r²SCAN run on F-doped Σ5 (001) twist grain boundary in fcc Ir, areal solute density 1/0.74 nm⁻² (remark: not checked against measurements) finished: E(solute at its most stable site on either fracture surface) − E(solute on a substitutional site in bulk Ir) = -4.68 eV
r²SCAN run on cobalt at the coincidence interface of iridium (111) with silicon-terminated 3C-SiC(111), Γ = 1/0.77 atoms/nm², 4:3 interface supercell, twisted by 30°, SiC lattice strained 1.9% and 1.9% (remark: not checked against measurements; an idealized interface, with no sites tried inside the SiC; the conductor would break within itself first; includes a transfer of charge that parted faces wouldn't have) finished: ΔE_seg (free surface) for a solute moving from a bulk Ir substitutional site onto the SiC fracture surface, negative if bound = 0.46 eV
r²SCAN run on interfacial Cl in the Ir(111)/Ti-TiN(111) coincidence interface (Ti-terminated TiN), Γ = 1/1.02 atoms/nm², 16:13 interface supercell, twisted by 13.9°, TiN lattice strained 0.8% and 0.8% (remark: not checked against measurements; an idealized interface, with no sites tried inside the TiN; the conductor would break within itself first) finished: ΔE_seg^s, bulk Ir substitutional site → Ir fracture surface (negative if segregation is favored) = -6.28 eV